* Au2ZnGa2 (P63/mmc): r2SCAN meta-GGA mass per unit volume 10.71 g/cm³, ΔE vs. competing phases 37 meV/atom, crystal binding energy relative to isolated atoms 2.99 eV atom⁻¹, density of states at the Fermi level 0.32 per eV per atom
* KNaCl2 (potassium sodium chloride) (R-3m): r2SCAN+rVV10 mass per unit volume 2.16 g/cm³, ΔE vs. competing phases 19 meV/atom, crystal binding energy relative to isolated atoms 3.36 eV atom⁻¹; vs lab value: Na0.5K0.5Cl (alloy, Fm-3m): density 2.0368 g/cm³ (directly measured bulk density, includes Schottky defects)